Calculated properties

| Formula | Space group | System | Theory | Remark | Result |
|---|---|---|---|---|---|
| F on O's site in amorphous InGaZnO4 | - | at an O site originally bonded to Ga at 1.85 Å, Ga at 1.86 Å, Zn at 2.11 Å, Fermi level at the conduction band minimum, against ½F2 and ½O2 | HSE06 (relaxed in HSE06) | a learned potential made the glass; not checked against measurements; one site in one model; includes a lasting rearrangement of the glass | formation energy (charge -1) -1.10 eV |
| SiC | P63mc, hexagonal | Mo_Si at the Si core of the basal-plane 90° Shockley partial dislocation, 4H polytype, Burgers vector 1/3⟨1-100⟩, line along ⟨11-20⟩, glide plane (0001), core structure: glide set, with the double-period reconstruction, one defect per 12.3 Å of line | HSE06 on r²SCAN geometries | not checked against measurements | most stable charge state (at the core, Fermi level at mid-gap) 0.00 e; most stable charge state (in the bulk, Fermi level at mid-gap) 0.00 e; transition level above the bulk valence band (+1/0, at the core) 1.30 eV; transition level above the bulk valence band (0/-1, at the core) 2.62 eV; transition level above the bulk valence band (+2/+1, in the bulk) 0.54 eV; transition level above the bulk valence band (+1/0, in the bulk) 1.19 eV |
| atomic Si adlayer on Ni(111) | - | A = 0.85 nm² | r²SCAN+rVV10//rev-vdW-DF2 | not checked against measurements; lies above a mixture of thinner and denser layers in rev-vdW-DF2 | mean formation energy per adsorbate (4.7 per nm², against SiH4(g) and H2(g)) -0.81 eV; mean formation energy per adsorbate (7.1 per nm², against SiH4(g) and H2(g)) -0.85 eV; mean formation energy per adsorbate (9.4 per nm², against SiH4(g) and H2(g)) -0.92 eV |
| clean Co(0001) | - | reaction Ru(EtCp)2 → Ru(EtCp)* + EtCp* (Ru(EtCp)2 = bis(ethylcyclopentadienyl)ruthenium) at a full inhibitor layer of butanethiol (bound by BuSH → C4H9S* + ½ H2; 6.1 per nm²), 1.47 nm² supercell, gas pressure 10 Pa | transition-state theory on r²SCAN+rVV10 | not checked against measurements; a surface atom is drawn up, over an unknown barrier; from a constrained structure, not a true saddle; the final products' energy is unknown; the top may be a constrained point on the way into the layer; with estimated vibrations | log10 of the net rate per site in s⁻¹, ignoring competing reactions (150 °C) -53.2; log10 of the net rate per site in s⁻¹, ignoring competing reactions (250 °C) -43.3; log10 of the net rate per site in s⁻¹, ignoring competing reactions (350 °C) -36.5 |
| (213)-oriented Al3V surface | I4/mmm, tetragonal | outer planes as cut: Al/Al/Al/V at depths of 0.0/0.4/0.7/1.1 Å, axes: 3.8 × 3.8 × 8.3 Å | rev-vdW-DF2 | not checked against measurements | surface energy (at mid-range chemical potentials) 1.86 J/m2; surface energy (Al-poor limit) 1.96 J/m2; surface energy (Al-rich limit) 1.76 J/m2 |
| the gas-phase ion-pair formation e⁻ + ZrCl2(NMe2) → ZrCl(NMe2)⁺ + Cl⁻ + e⁻ | - | - | B2GP-PLYP-D3(BJ)//ωB97X-D3(BJ) | not checked against measurements | thermochemical threshold energy at 0 K 8.10 eV |
| dissociation of cyclo[CH(SiCl3)CHCHCHCH]* into cyclo[CH(SiCl2)CHCHCHCH]* and Cl* on the Si-terminated IrSi(011) surface (axes b < a < c) | - | - | harmonic transition-state theory on optB88-vdW//rev-vdW-DF2 | the same calculation in rev-vdW-DF2 missed its lab check on barriers; the barrier may be too low, as DFT didn't follow the whole path | log10 of the forward rate constant in s⁻¹ (200 °C) -2.6; log10 of the forward rate constant in s⁻¹ (300 °C) 0.1; log10 of the forward rate constant in s⁻¹ (400 °C) 2.0; log10 of the backward rate constant in s⁻¹ (300 °C, per site at unit coverages) -13.8; log10 of the reaction probability per collision from the gas (300 °C) -4.7 |
| clean Cu(111) | - | reaction Ru(EtCp)2 → C14H17Ru* + H* (by C-H scission; Ru(EtCp)2 = bis(ethylcyclopentadienyl)ruthenium) at a full inhibitor layer of diethyl sulfide (bound by Et2S → C4H9S* + ½ H2; 2.7 per nm²), less one molecule per cell,, 1.48 nm² supercell, gas pressure 10 Pa | transition-state theory on rev-vdW-DF2//r²SCAN+rVV10 | not checked against measurements; the inhibitors move aside, over an unknown barrier; with estimated vibrations | Arrhenius activation energy of the reaction from the adsorbed state (250 °C) 1.32 eV; log10 of the rate constant of the reaction from the adsorbed state in s⁻¹ (250 °C) 1.2; log10 of the reverse rate constant in s⁻¹ (250 °C) 5.2; log10 of the reaction probability per collision (250 °C) -10.0 |
| non-crystalline Si4O5N2 | - | one Ar atom, at the minimum-energy site of one simulation cell, centre 2.85 Å from the closest atom of the guest-free glass, closest contact Ar···O = 2.94 Å | r²SCAN on r²SCAN+rVV10 geometries | not checked against measurements; a learned potential made the glass | solution energy (from the free gas, negative if bound) 0.15 eV |
| 0.50 ML O/Mo(110) in the (2×1) phase (3-fold hollow sites) | - | reaction Hf(NMe2)4 → C8H23HfN4* + H* (by C-H scission, with the H going to the surface's O; Hf(NMe2)4 = tetrakis(dimethylamido)hafnium), supercell area of 1.12 nm² | rev-vdW-DF2//r²SCAN+rVV10 | not checked against measurements; other bonds change too | reaction energy (from the separated reactants to the adsorbed products) -1.94 eV |
| otherwise H-covered Ge(001)-2×1 with its in-plane lattice constant strained by −3.0% | - | reaction Cl* + H* → HCl(g) (recombinative desorption) at neighbouring atoms of two dimers in one row (Ge-Cl and Ge-H), surface supercell of 2.41 nm² | rev-vdW-DF2//r²SCAN+rVV10 | not checked against measurements | reaction energy (to the separated products) 1.90 eV; reaction energy (to the adsorbed products, before desorption) 1.60 eV; desorption energy of the gaseous product 0.29 eV |
| acetylacetone (enol) adsorbed on amorphous Al2O3 with 7.2 OH per nm² | - | coverage 0.90 × 10¹⁴ cm⁻², molecular state | r²SCAN+rVV10 | not checked against measurements; one small patch, and a learned potential made the glass; the surface is metastable, as it has a lower form | adsorption energy (negative if bound) -1.44 eV |
| Pb3Zr5Si | P63/mcm, hexagonal | at the r2SCAN equilibrium geometry | LAK | - | ballistic conductance per area (across the (0001) plane) 0.394 ×10¹⁵ S/m²; ballistic conductance per area (across the (10-10) plane) 0.262 ×10¹⁵ S/m²; ballistic conductance per area (across the (11-20) plane) 0.267 ×10¹⁵ S/m²; ballistic conductance per area (across the (10-11) plane) 0.368 ×10¹⁵ S/m² |
| gas-phase reaction TiCp(OMe)3 + NH3 → Ti(NH2)(OMe)3 + CpH | - | - | transition-state theory on CCSD(T)//PBE0-D3(BJ) | not checked against measurements; the barrier from the reactants' complex may be much higher | log10 of the rate per molecule in s⁻¹ under 100 Pa of the co-reactant (200 °C) -11.6; log10 of the rate per molecule in s⁻¹ under 100 Pa of the co-reactant (300 °C) -9.1; log10 of the rate per molecule in s⁻¹ under 100 Pa of the co-reactant (400 °C) -7.3 |
| polar o-Hf0.5Zr0.5O2 co-doped on the cation sublattice with In (12.5%) and Ta (12.5%) | - | stress-free, Hf12Zr12In4Ta4O64 SQS supercell, one configuration | r²SCAN+rVV10 | - | mean Born effective charge of In 3.68 e; mean Born effective charge of Hf 5.26 e; mean Born effective charge of Zr 5.35 e; mean Born effective charge of Ta 6.25 e; mean Born effective charge of O -2.61 e |
| polar orthorhombic Hf0.5Zr0.5O2 (space group 29) with cation-site Er at 6.25% and compensating O vacancies on 1.56% of the O sublattice | - | cell and ions relaxed to zero stress, single Hf15Zr15Er2O63 SQS cell, single-domain state, 1 along the long axis, 3 along P measured from the fluorite phase | r²SCAN+rVV10 | not checked against measurements | piezoelectric constant e33 -1.41 C/m²; piezoelectric constant e31 -1.28 C/m²; piezoelectric constant e32 -1.56 C/m²; piezoelectric constant e15 -0.18 C/m²; piezoelectric constant e24 0.65 C/m² |
| intact O2 molecule in the interstitial space of amorphous In–Ga–Zn oxide (In/Ga/Zn = 2/1/3) | - | at a site beside a void where it rests at charge 0 as a triplet O2 molecule, with O bonded to Zn at 2.29 Å, and O bonded to In at 2.55 Å | DFT (r2SCAN) | a learned potential made the glass; not checked against measurements, and a related check on crystals missed; one site in one model | transition level below conduction band (0/-1) 0.80 eV |
| gas-phase bond cleavage in AlH2I⁻ yielding AlHI + H⁻ | - | - | ωB97M-V//ωB97X-D3(BJ) | not checked against measurements | dissociation energy at 0 K 3.55 eV |
| aqueous-phase complex formation equilibrium [Au(H2O)4]³⁺ + C5H7O2⁻ ⇄ [Au(C5H7O2)(H2O)3]²⁺ + H2O | - | ligand, in any protonation state: acetylacetonate | ωB97M-V/C-PCM//B3LYP-D4 with no outer waters | the same calculation in ωB97M-V/SMD missed its lab check; a structure keeps a stray imaginary mode | log10 of the binding constant at 25 °C 64.5 |
| reaction Ru(PF3)5(g) + 5/2 O2(g) → Ru(s) + 5 POF3(g) | - | - | rev-vdW-DF2 | this method missed its lab check, putting depositions too far uphill | electronic reaction energy -11.55 eV; reaction free energy with each gas at 1 bar (200 °C) -12.44 eV; reaction free energy with each gas at 1 bar (300 °C) -12.61 eV; reaction free energy with each gas at 1 bar (400 °C) -12.78 eV |
| gaseous B(NH3) | - | name: ammineboron | ωB97M-V//ωB97X-D3(BJ) | not checked against measurements | anion vertical detachment energy (the anion is in loosely held pieces) 2.08 eV |
| [La(H2O)9]^3+ + C4H4O6^2- = [La(C4H4O6)(H2O)7]^+ + 2 H2O (aqueous) | - | ligand, in any protonation state: L-tartrate | ωB97M-V/SMD//B3LYP-D4 with 12 explicit outer waters | this method missed its lab check; the method's mean absolute error on like measurements is 1.8 log units | log10 of the binding constant at 25 °C 4.1; standard Gibbs energy of reaction at 25 °C -23.6 kJ/mol |
| calcium-doped tetragonal HfO2 (space group P42/nmc) with Ca on 9.38% of its cation sites and compensating vacancies on 4.69% of its O sites | - | stress-free, Hf29Ca3O61 SQS supercell, one configuration | HSE06 on r²SCAN+rVV10 geometries | not checked against measurements; the polar phase is strongly distorted; a more distorted form of the stress-free polar phase is lower; the tetragonal cell is distorted, and is tetragonal only on average; nearer to cubic than to tetragonal | highest filled level relative to the polar Pca21 phase's (aligned at the anions) -0.01 eV; lowest empty level relative to the polar Pca21 phase's (aligned at the anions) 0.13 eV |
| the gas-phase dissociation BBrI2⁻ → BI2⁻ + Br | - | - | ωB97M-V//ωB97X-D3(BJ) | not checked against measurements | dissociation energy at 0 K 3.34 eV |
| polar orthorhombic HfO2 (space group 29) with cation-site Ba at 3.12% and compensating O vacancies on 1.56% of the O sublattice | - | epitaxially strained to the (111) plane of the polar phase at -3% biaxial strain, in its own lowest-energy orientation, single Hf31BaO63 SQS | r²SCAN+rVV10 | - | effective coordination number of Ba 6.8; mean bond length of Ba 2.562 Å; effective coordination number of Hf 6.6; mean bond length of Hf 2.107 Å; effective coordination number of O 3.3; mean bond length of O 2.107 Å |
| junction between the tantalum-terminated (111) face of rock-salt TaN and the (111) face of face-centered cubic copper | - | layers listed bottom to top, 9:13 commensurate supercell, up to 1.2% strain, close-packed directions misaligned by 14° between successive crystals | LAK + Landauer transport | the same calculation in r2SCAN missed its lab check on sharp joins of pure metals; an idealized interface | specific resistance 1.46 fΩ m²; mean electron reflection probability (incident from the lower TaN) 73.0 %; mean electron reflection probability (incident from the upper Cu) 59.2 %; Landauer conductance per area 0.4542 ×10¹⁵ S/m² |
| Al3Ru2 | I4/mmm, tetragonal | F bound to the Al vacancy, lowest-energy Al site, F coordinated by 4 Al and 1 Ru | PBEsol on rescaled r²SCAN geometries | not checked against measurements | binding energy of interstitial F to the vacancy (positive if they attract, without zero-point energy) 1.74 eV; binding energy of interstitial F to the vacancy (positive if they attract, with zero-point energy from r2SCAN) 1.76 eV |
| a-InGaO (In:Ga = 1:5) | - | In atom (bonded to 6 O at 2.12 to 2.26 Å), quenched, defect-free, sample ID 2 | r²SCAN with semicore states | such values missed their lab check, which had only other elements; a learned potential made the glass; the sign means little, as η is near 1 | quadrupole coupling C_Q of ¹¹⁵In -108 MHz |
| AlN (10-10) face with all top aluminum sites singly occupied by OH and all top nitrogen sites singly occupied by hydrogen | - | O atom (in ClMoO2; bonded to Mo; one of 2 alike) of the adsorbed product of the step O-H* + MoO2Cl2 → O-MoO2Cl* + HCl, adsorbed at a surface density of 1.08 × 10¹⁴ per cm² | r²SCAN ΔSCF on r²SCAN+rVV10 geometries | not checked against measurements; the surface is metastable, as it has a lower form; the product may have lower forms | core-level O 1s binding-energy shift (relative to O bonded to Mo in gaseous MoO2Cl2) -2.69 eV; initial-state part of the O 1s shift (relative to O bonded to Mo in gaseous MoO2Cl2) -1.53 eV; final-state (screening) part of the O 1s shift (relative to O bonded to Mo in gaseous MoO2Cl2) -1.16 eV |
| m-HfO2 | - | Hf-site Y, charge 0, spin 1/2, about C1 symmetry, nucleus: Hf with 7 O at 2.04 to 2.22 Å, 2.14 Å from the atom with the most spin, mean of 2 alike | hybrid DFT (HSE06) | a lower, rearranged state exists | net spin on the atom (in its Voronoi cell) -0.014 electrons; net s spin on the atom (in its PAW sphere) -0.001 electrons; net p spin on the atom (in its PAW sphere) -0.001 electrons; net d spin on the atom (in its PAW sphere) -0.014 electrons |
| O vacancy near the amorphous Al2O3/amorphous InGa3Zn2O8 interface | - | 0.4 Å into the amorphous Al2O3 from interface 2, total charge 0, reaction: among the atoms of the O vacancy + H2, a step that breaks Ga-H, Zn-O, Zn-O, O-Al and O-H and forms Ga-H, Zn-O, Zn-O, O-Al, Al-H, Al-O and Al-H | r²SCAN+rVV10 | one path at one site in one model; not checked against measurements | energy of the final state relative to the neutral site alone and H2 in the gas -0.23 eV |
| gas-phase reaction [Sc(SH)3]2 → 2 Sc(SH)3 | - | - | r²SCAN-D4//PBE0-D3(BJ) | not checked against measurements | dissociation enthalpy at 298 K 217.0 kJ/mol |